First-principles data

| crystal | system | functional | remark | log10 of the equilibrium fractional coverage by the intact molecule at 400 °C, ignoring reactions |
|---|---|---|---|---|
| a-Ta2O5 with an OH site density of 4.7 sites/nm² | MoCl5 adsorbed on a full inhibitor layer of acetic acid (bound by AcOH + OH* → C2H3O2* + H2O; 3.9 per nm²), less one molecule per cell,, 1.27 nm² cell, gas at 10 Pa | transition-state theory on rev-vdW-DF2//r2SCAN+rVV10 | not checked against measurements; one patch of a glass that a learned potential made; the slab has a lower form; with estimated vibrations | -2.7 |